Computed values

Formula & Space group & Case & Theory & Metastable (-/2-) CTL above the VBM [eV] & Metastable (-/2-) CTL below the CBM [eV] \\
\hline
monoclinic HfO2 & P21/c & Ca on Hf's site next to Zr on Hf's site & DFT-HSE06 & 0.87 & 4.82 \\